Computed values

crystal	space group	case	method	calculated band gap [eV]
Zr₃C₂N	#139	-	WC	0.00
RbLiGeF6	P312	+2.4% shear strain between [0001] and [1-100]	PBEsol	6.25